At the r2SCAN+rVV10 with HSE06 band edges level, an orthorhombic CaTiO3(100)/cubic Ca2Ta2O7(110) heterostructure shows a valence-band edge of CaTiO3 above that of Ca2Ta2O7 of -1.31 eV and a conduction-band edge of CaTiO3 above that of Ca2Ta2O7 of -1.09 eV.
At the r2SCAN level, orthorhombic LiPd2Pt (Cmmm, orthorhombic) shows a ρ of 12.03 g cm⁻³, a formation energy with respect to competing phases of -11 meV per atom, a cohesive energy of 4.24 eV atom⁻¹ and a density of states at the Fermi level of 0.81 per eV per atom.
At the r2SCAN+rVV10 level, the cubic Ta(110)/cubic CsBr(110) interface shows a shortest distance across the interface of 2.76 Å and an interface dipole potential step ΔV of 2.63 eV.
At the r2SCAN+rVV10 level, the tetragonal In(101)/hexagonal HfB2(10-11) interface, fit 2 shows an interfacial work of separation of 1.88 J m⁻², a shortest distance across the interface of 2.37 Å and a Φ(In) − Φ(HfB2) of -0.405 eV.
According to r2SCAN+rVV10, the rhombohedral Al2O3(01-12)/tetragonal NbBO4(110) interface has an interfacial work of separation of 0.977 J m⁻² and a shortest distance across the interface of 1.82 Å.
According to r2SCAN+rVV10, R-3 ZnPtF6(01-12) on Pnma SrCO3(101) has an interfacial work of separation of 0.749 J m⁻², a shortest distance across the interface of 1.97 Å and an interface dipole potential step ΔV of 1.51 eV.
At the r2SCAN level, the interface between Pd3Cr and amorphous SiO2 (remark: a learned potential made the glass) shows an effective work function of 4.58 eV, a work function of the metal surface exposed by separating the interface of 4.69 eV and an unrelaxed work of adhesion of 0.494 J m⁻².
According to r2SCAN+rVV10, the cubic RbI(100)/tetragonal SnO2(110) interface has an interfacial work of separation of 0.547 J m⁻², a shortest distance across the interface of 2.64 Å and an interface dipole potential step ΔV of -1.89 eV.
According to r2SCAN+rVV10, F-43m BP(110) on I-42d AgInTe2(110) has an interfacial work of separation of 0.873 J m⁻², a shortest distance across the interface of 2.32 Å and an interface dipole potential step ΔV of 0.762 eV.
At the r2SCAN+rVV10 with HSE06 band edges level, a rhombohedral RbLaS2(10-14)/tetragonal Si3Ge(112) [diamond structure (110)] heterostructure shows a valence-band edge of RbLaS2 above that of Si3Ge of -2.25 eV and a conduction-band edge of RbLaS2 above that of Si3Ge of 0.356 eV.
At the r2SCAN+rVV10 level, the Cr(110)/HfO2(101) (tetragonal zirconia structure) interface (remark: this method failed a lab check: a work of adhesion's change between two substrates) shows an interfacial work of separation of 2.03 J m⁻², a work of adhesion (limited to the metal's work of cohesion) of 2.03 J m⁻² and a contact angle (CA) of 111 deg.
According to r2SCAN+rVV10, the Al3Sc(111)/LiYF4(112) (scheelite type) interface (remark: this method failed a lab check: a work of adhesion's change between two substrates) has an interfacial work of separation of 0.550 J m⁻², a work of adhesion (limited to the metal's work of cohesion) of 0.549 J m⁻² and a contact angle (CA) of 129 deg.
At the r2SCAN+rVV10 level, Fm-3m CoSi2(111) on Im-3m Nb(110) shows an interfacial work of separation of 4.12 J m⁻², a shortest distance across the interface of 2.46 Å and a Φ(CoSi2) − Φ(Nb) of 0.531 eV.
At the r2SCAN+rVV10 level, the monoclinic TiO(001)/rhombohedral RbLaO2(0001) interface (remark: this method failed a lab check: work of separation) shows an interfacial work of separation of 0.349 J m⁻².
At the r2SCAN+rVV10 level, the hexagonal TaB2(10-11)/cubic TiTc(110) interface shows an interfacial work of separation of 4.94 J m⁻², a shortest distance across the interface of 2.29 Å and a Φ(TaB2) − Φ(TiTc) of -0.0791 eV.
According to r2SCAN+rVV10 with HSE06 band edges, Fm-3m RbI(100) on R-3m Bi2Te2S(0001) has a valence-band edge of RbI above that of Bi2Te2S of -0.763 eV and a conduction-band edge of RbI above that of Bi2Te2S of 3.61 eV.
According to r2SCAN+rVV10 with HSE06 band edges, I4/mmm Ca2ZnN2(001) on P63mc ZnO(10-10) has a valence-band edge of Ca2ZnN2 above that of ZnO of 2.41 eV and a conduction-band edge of Ca2ZnN2 above that of ZnO of 1.49 eV.
According to r2SCAN+rVV10, Fm-3m Au(110) on Pnma BiCuS2(001) has a shortest distance across the interface of 2.40 Å and an interface dipole potential step ΔV of 0.317 eV.
According to r2SCAN+rVV10, the hexagonal YSi2(10-10)/cubic SnF3(100) interface, fit 2 (remark: this method failed a lab check: work of separation) has an interfacial work of separation of 0.371 J m⁻².
According to r2SCAN+rVV10, the hexagonal WSe2(0001)/rhombohedral Bi2Te3(0001) interface has an interfacial work of separation of 0.262 J m⁻², a shortest distance across the interface of 3.64 Å and an interface dipole potential step ΔV of 0.00246 eV.
According to r2SCAN+rVV10 with HSE06 band edges, Cmc21 MoP2(010) on P42/mnm NiF2(110) (remark: this method failed a lab check: a barrier's change between two metals on one substrate) has an n-SBH of 2.26 eV and a p-SBH of 3.73 eV.
According to r2SCAN+rVV10 with HSE06 band edges, a trigonal SnS2(0001)/cubic Cs2ZrCl6(111) heterostructure has a valence-band edge of SnS2 above that of Cs2ZrCl6 of 0.498 eV and a conduction-band edge of SnS2 above that of Cs2ZrCl6 of -2.14 eV.
At the r2SCAN+rVV10 with HSE06 band edges level, a cubic Ca3SnO(110)/cubic AlAs(110) heterostructure shows a valence-band edge of Ca3SnO above that of AlAs of 1.74 eV and a conduction-band edge of Ca3SnO above that of AlAs of 0.00533 eV.
According to r2SCAN, the interface between Al3Nb and amorphous ZrO2 (remark: a learned potential made the glass; this method failed a lab check: effective work function on HfO₂) has an effective work function of 3.73 eV.